Computed values

## the reaction Nb(CH3)3Cl2* → Nb(CH2)(CH3)2Cl2* + H* on Si-terminated NbSi2(10-12) precovered with 6.5 CH3 per nm², 1.53 nm² cell
optB88-vdW//rev-vdW-DF2 results
remark: the same calculation in rev-vdW-DF2 missed its lab check on clean surfaces' barriers; the surface itself rearranges; the barrier may be far too high, as the path may not begin at the reactant's lowest pose; the saddle has no imaginary mode on a rigid slab; the layer rearranges into a higher form than its reference, and a lower one may exist; may include a further rebuilding of the surface
energy barrier for the surface reaction from the adsorbed initial state: 1.19 eV

## charge-compensated Al-doped tetragonal Hf0.5Zr0.5O2 (P42/nmc) with Al on 12.5% of cation sites and vacancies on 3.12% of O sites, coherent with the (111) plane of the polar phase at -2% biaxial strain, in its own most stable orientation, one SQS supercell (Hf14Zr14Al4O62)
HSE06 on r²SCAN+rVV10 geometries results
remark: the same calculation in r2SCAN+rVV10 missed its lab check; the monoclinic phase is strongly distorted; the tetragonal cell is distorted, and is tetragonal only on average
E_rel (reference: monoclinic film): -22.5 meV per formula unit

## the reaction Si2H6* → SiH3SiH2* + H* on Ni/Si-terminated NiSi(111) precovered with 1.9 Me-amd per nm², 1.54 nm² cell, Me-amd: N,N'-dimethylacetamidinate
optB88-vdW//rev-vdW-DF2 results
remark: the same calculation in rev-vdW-DF2 missed its lab check on clean surfaces' barriers; the layer rearranges into a higher form than its reference, and a lower one may exist; the search may have missed a lower arrangement of the layer; getting through the layer probably has a higher barrier; it binds differently on the clean surface; the clean surface's cell may differ in width; the clean surface's value is doubtful
ΔΔE_TS (covered − clean, each vs. gas phase): 0.20 eV

## W [Im-3m], randomly distributed Ag_W substitutional defects, concentration of 3.0 per 100 host sites, no thermal vibrations, isotropic average
LDA + Kubo-Greenwood on PBEsol geometries results
remark: spin-orbit coupling, which is left out, would probably raise it
residual (zero-temperature) resistivity: 23.6 micro-ohm cm
specific residual resistivity of the defects ρ0/c: 7.9 μΩ cm per % of sites

## clean (-111) face of HfO2 in the monoclinic phase, N atom (bonded to 2 C and Hf, and to Hf of the surface; one of 2 alike) of intact adsorbed Hf(NEtMe)4, areal coverage of 0.76 per square nanometer
HSE06 ΔSCF on r²SCAN+rVV10 geometries results
remark: not checked against measurements
EB(N 1s) − EB(N 1s of N bonded to 2 C and one Hf in gaseous TEMAH): -0.02 eV

## Ge4SeS3 [P-1], Sb_{S} center, atomically ordered alloy, substitution at the 2i Wyckoff site, 3 neighbouring Ge atoms, average site–Ge distance 2.44 Å
HSE06 results
remark: may be too deep; a charge may not be stable; not checked against measurements
(+1/0) donor level above the valence band: 0.23 eV
(+1/0) donor level below the conduction band: 1.41 eV
(0/−1) acceptor level above the valence band: 0.43 eV
(0/−1) acceptor level below the conduction band: 1.20 eV

## pristine (111) facet of Ag, ordered monolayer of the thiol C12H23F3S (R-SH → RS* + ½ H2, R = 12,12,12-trifluorododecyl), 3.97 molecules per square nanometre, with 2 in the computational cell
BEEF-vdW on rev-vdW-DF2 geometries results
remark: this kind of calculation missed its lab check; without the metal adatoms that real thiolates bind; such changes were mostly too negative
WF shift vs. uncoated substrate: 0.63 eV

## HfZrO4 [Pc], F_{O}–F_{O} center, polar orthorhombic phase, Hf and Zr in alternate (001) planes, charge +1, spin 1/2, on the O site with 1 Hf and 2 Zr at a mean 2.11 Å and the O site with 2 Hf and 1 Zr at a mean 2.11 Å, about C1 symmetry, nucleus: Zr with 7 O at 2.03 to 2.30 Å, 3.47 Å from the atom with the most spin
r²SCAN on HSE06 geometries results
remark: hardly checked against measurements for such a metal; this charge is never the stable one; much of the isotropic part may be the PAW potential's error; the isotropic part is numerically unsure by about 3 MHz; the orbital term is left out, and may be large; the isotropic part lacks core polarization; in a test radical the isotropic part was over 25% off the all-electron value
⁹¹Zr isotropic hyperfine coupling constant: -4.94 MHz

## TiN [Fm-3m], ordered alloy with W on 1 of 8 Ti sites, neutral Ti7WN8 cell of symmetry Fm-3m, in tension along [100], other stresses relaxed
PBEsol results
remark: not checked against measurements; earlier instabilities weren't tested; the pure host has one before its peak
ideal tensile strength σ_ideal at the first Cauchy stress maximum: 35.2 GPa
engineering strain at the peak of the tensile stress–strain curve: 13.6 %

## SiCl2CH3 adspecies on the Si termination of Mo5Si3(110)
rev-vdW-DF2 results
shortest interfacial Si–Mo bond, adsorbate Si to surface Mo: 2.50 Å
shortest interfacial Cl–Mo bond, adsorbate Cl to surface Mo: 2.62 Å
intra-adsorbate C–H bond length: 1.10 Å
intra-adsorbate C–Si bond length: 1.88 Å
d_max(Si-Cl) within the adsorbate: 2.20 Å

## Si2N2O with an amorphous structure, reaction Si-N + HCl → Si-Cl + H-N of one molecule with one Si-N bond, at one 1.87 Å bond picked for a low product, with the attacked Si bonded to 1 O and 3 N, and the leaving N to 3 Si at angles of 89° and 153° to the bond, at the transition state
r²SCAN+rVV10 results
remark: a learned potential made the glass
magnitude of the imaginary frequency with all other glass atoms fixed: 868 cm^-1
distance between the attacked Si and the leaving N: 2.07 Å
d(Si–Cl) between the attacked atom and the Cl from the molecule: 2.48 Å
distance between the attacking molecule's chlorine and the transferring hydrogen: 1.49 Å
separation between the departing nitrogen and the hydrogen being transferred: 1.58 Å

## single W adatom on the Cu(111) surface whose outermost layer is one-quarter Pb
transition-state theory on PBEsol with r²SCAN+rVV10's prefactor results
remark: not checked against measurements; the adatom is metastable, as it's lower once it enters or rearranges the surface; functionals disagree on its spin; the added element's arrangement is assumed; the prefactor is assumed, and may be tenfold off
rate per path of the adatom exchange mechanism with a surface-layer atom at 25 °C: 2.2e-07 s⁻¹
rate per path of the adatom exchange mechanism with a surface-layer atom at 100 °C: 0.0015 s⁻¹
rate per path of the adatom exchange mechanism with a surface-layer atom at 250 °C: 35 s⁻¹
rate per path of the adatom exchange mechanism with a surface-layer atom at 400 °C: 9300 s⁻¹

## InGaZnO4 [P2/m], Li_{Zn}–Al_{Ga} center, ordered cations, spin moment of 1 μB in the 0 charge state and 0 μB in the -1 charge state
HSE06 + one-dimensional multiphonon theory results
remark: the pair isn't bound at some charges; the carrier changes its orbital on the way; from an extrapolated curve; near or past the s-wave limit, so it only shows fast capture; such values missed their lab check badly, and real capture can be far faster
σp(T = 300 K) for direct multiphonon capture of a hole at a defect of charge -1: 4.7e-14 cm²
σp(T = 150 K) for direct multiphonon capture of a hole at a defect of charge -1: 6.1e-14 cm²
σp(T = 450 K) for direct multiphonon capture of a hole at a defect of charge -1: 4.2e-14 cm²
Cp (300 K, direct multiphonon capture, defect charge q = -1 before capture): 3.9e-07 cm³/s
Ea of the hole-capture cross-section σp(T) around 300 K (initial charge state q = -1): -0.01 eV

## amorphous indium gallium zinc oxide with an atomic ratio of In:Ga:Zn = 10:1:1, H atom (neighbours Ga at 1.61 Å (which has 3 O); nearest O at 2.68 and 2.79 Å) at an O vacancy holding one H (charge 0; as H on metal; the missing O was bonded to 2 In and 1 Ga; nearest metals Ga at 2.1 Å, In at 2.4 Å, In at 2.8 Å, In at 3.2 Å and In at 3.5 Å)
HSE06 on r²SCAN geometries results
remark: not checked against measurements; a learned potential made the glass; it may ionize in a larger cell; this form is never the stable one in HSE06
isotropic ¹H HFCC: 25.1 MHz
principal ¹H hyperfine coupling constant of least magnitude: 23.3 MHz
¹H HFCC (intermediate-magnitude principal component): 24.0 MHz
A_max(¹H) (hyperfine principal value of largest magnitude): 28.0 MHz

## amorphous SiC:H dielectric whose H atomic fraction is 42% (represented by Si40C44H60), reaction Si-C + HCl → Si-Cl + H-C of one molecule with one Si-C bond, selected Si–C bond, r = 1.88 Å, low TS energy, Si (attacked) bound to 3 C and 1 Si, C (leaving) bound to 2 H and 2 Si at 111°, 111° and 112° to the bond
transition-state theory on r²SCAN+rVV10 results
remark: not checked against measurements; the glass is a bond-switching model; no tunnelling or back reaction
log₁₀ A (pre-exponential factor A in s⁻¹, with zero-point correction, 900 °C): 12.5

## GaN, Mn_{Ga}–As_{N} center, ground-state structure at each charge state q
DD-r²SCAN results
remark: not checked against measurements
trace of the relaxation volume tensor for q = -1, EF at the VBM: 20.3 Å³
ΔV_rel (q = -1, EF = EC): 14.3 Å³
strain derivative of the defect formation energy, dE_f/dε, for biaxial tension in the (001) plane, q = -1, EF at the VBM: -410 meV/%
dE_f/dε (uniaxial stress ∥ [100], tensile ε > 0, q = -1, EF = E_VBM): -138 meV/%